Computed values

Crystal	System	Functional	Remark	Result
reaction of adsorbed WCl6 with adsorbed AlH2 to form adsorbed WCl5 and AlH2Cl on W(110)	-	RPBE//rev-vdW-DF2	this method puts whole depositions too far uphill	reaction energy for separately adsorbed reactants and products -3.55 eV
acid hydrolysis of the Ge–O bond in the GeO2 cluster model GeCl(OH)2-OGeH3 by aqueous H3O⁺	3 additional explicit water molecules, 1 M etchant, associative pathway, not the lowest path found	ωB97M-V/SMD//B3LYP-D4	this method missed its lab check	Gibbs free energy barrier at 25 °C (largest rise from the reactants or any preceding minimum) 57.8 kJ mol⁻¹
fourth intermediate in the aqueous cleavage of the Si-N bond of Si(NH2)F2-NHSiH3 (a cluster model of silicon nitride) by water	3 further explicit waters, in pure water, associative path; at this point: adduct	B3LYP-D4/C-PCM	-	Si(central)–N(leaving) bond length 1.769 Å
clean Si0.5Ge0.5(001)-2×1	band of the antisymmetric Si-H stretch of SiH3 bonded to Si (one mode per cell) at the reacting site after the step SiH4(g) → SiH3* + H* (at the two atoms of one dimer (bare Si and bare Si)), cell area 2.5 nm²	PBEsol	the product may have lower forms	harmonic vibrational frequency 2150 cm^-1